First-principles data

Calculations on a substitutional sodium impurity (Na$_\text{C}$) in diamond (C) (charge 0, spin 3/2, about Td symmetry, nucleus: Na with 12 C at 1.90 to 2.57 Å, part of the defect, 1.9 Å from the atom with the most spin) with PBEsol on HSE06 geometries (remark: the isotropic part lacks core polarization) yield an isotropic ²³Na hyperfine coupling a of -15.3 MHz and an axial ²³Na hyperfine coupling b (A∥ = a + 2b) of 0.00 MHz. Calculations on a sodium–hydrogen defect pair (Na$_\text{Mg}$–H$_\text{i}$) in MgO (charge -1, spin 1/2, about C3v symmetry, nucleus: Na with 1 H at 1.84 Å and 6 O at 2.18 to 2.30 Å, part of the defect, 1.84 Å from the atom with the most spin) with r2SCAN on HSE06 geometries (remark: this charge is never the stable one; the isotropic part lacks core polarization) yield an isotropic ²³Na hyperfine coupling a of 2.69 MHz and an axial ²³Na hyperfine coupling b (A∥ = a + 2b) of 4.30 MHz. With PBEsol on HSE06 geometries, we obtain for Na on Al's site in wurtzite AlN [P63mc] (charge 0, spin 1, about Cs symmetry, nucleus: Na with 4 N at 2.15 to 2.21 Å, part of the defect, 2.21 Å from the atom with the most spin) (remark: the isotropic part lacks core polarization) an isotropic ²³Na hyperfine coupling a of -15.5 MHz and an axial ²³Na hyperfine coupling b (A∥ = a + 2b) of -5.56 MHz.